{"compound": "Sc₇BCl₁₂(101̄0) surface", "space_group": "No. 146", "system": "top layer Cl, then Cl, Cl (out of ScCl), Sc, Cl, Sc, Cl, ScCl and ScB, from the bulk band edges", "method": "HSE06 hybrid DFT", "VBM depth below vacuum [eV]": 4.35}
{"compound": "Cu2InGaSe4", "space_group": "I-4", "system": "(110) surface, ending in CuInSe2 over Se, from the bulk band edges", "method": "HSE06 hybrid DFT", "VBM depth below vacuum [eV]": 5.63}
{"compound": "CsPO₂S(001) surface", "space_group": "No. 2", "system": "top layer S, then Cs, from the bulk band edges", "method": "r2SCAN+rVV10", "VBM depth below vacuum [eV]": 5.80}
{"compound": "cesium bismuth bromide perovskite(101̄0) surface", "system": "top layer CsBr, then 2 Br, from the bulk band edges", "method": "HSE06 hybrid DFT", "VBM depth below vacuum [eV]": 6.23}